DFT results

La2AlSi(0 1 0) [Amm2], 11.2 Å film by r²SCAN+SOC → work function 3.13 eV
Y6GeTe3Se2(0 1 0) [C2/m], 18.6 Å film by HSE06 → work function 2.65 eV
ScHCl [R-3m], sheet, 2 layers by r²SCAN+D3(BJ) → work function 3.73 eV
Au8Al(1 0 0) [C2/m], 17.6 Å film by r2SCAN → work function 4.83 eV
TaNb2(0 0 1) [I4/mmm], 9.8 Å film by HISS+SOC → work function 3.66 eV
La2Rh2In(1 0 0) [P4/mbm], 7.6 Å film by PBEsol (remark: doubtful) → work function 2.39 eV
Fe4Zn3(0 0 1) [I4/mmm], 10.0 Å film by BEEF-vdW → work function 4.14 eV
IrSnS4 [C2/m], sheet, 2 layers by HSE06+D3(BJ) → work function 6.78 eV
YFeB(1 0 0) [P4/nmm], 5.3 Å film by PBEsol → work function 3.85 eV
HfCoSi [Pnma], (010) surface, 3.8 Å film by vdW-DF2 → work function 4.57 eV
Mn2CoAl2B2(1 0 0) [Cmmm], 7.1 Å film by r²SCAN+rVV10 → work function 4.43 eV
Sc4ZrPd5(1 1 0) [P4/mmm], 9.1 Å film by rev-vdW-DF2 → work function 3.72 eV